DFT results

crystal, functional, remark, average Born effective charge of Al [e], average Born effective charge of La [e], average Born effective charge of O [e], average Born effective charge of Sr [e]
amorphous Al78La12Sr10 oxide, r2SCAN+rVV10, a learned potential made the glass, 2.66, 3.87, -1.92, 2.48